Crystal & Symmetry & Method & Bulk modulus K [GPa] \\
\hline
Ba$_3$Si$_4$P$_6$ & P2$_1$/m & r2SCAN & 55 \\
Zn2SnSiSb4 & I-4 & r2SCAN & 52 \\
Ra$_2$Cu$_3$O$_5$ & Cmmm & r2SCAN+U & 100 \\
MnCo$_5$Al$_4$ & P4/mmm & r2SCAN & 183 \\
Ag$_2$P$_3$ & C2/m & r2SCAN & 75 \\
FeNiAs$_4$ & P2$_1$/c & r2SCAN & 121 \\
La$_7$Rh$_5$ & C2/m & r2SCAN & 43 \\
Hf$_2$Al$_4$C$_5$ & R-3m & r2SCAN & 198 \\
zeta-Fe2N-type ditungsten carbide & - & PBEsol & 358 \\
Sc$_2$SiS & Cmcm & r2SCAN & 104 \\
Y$_6$Se$_2$S$_3$ & C2/m & r2SCAN+rVV10 & 84 \\
Sc$_4$Zn & C2/m & r2SCAN & 62 \\
Ti$_4$Ir$_3$ & I4/mmm & r2SCAN & 213 \\
Ba$_4$OF$_6$ & P4$_2$/nmc & r2SCAN & 57 \\
Ca$_2$ScO$_3$ & Immm & r2SCAN & 138 \\
Ce$_2$NiPtSn$_2$ & Pmc2$_1$ & r2SCAN & 86 \\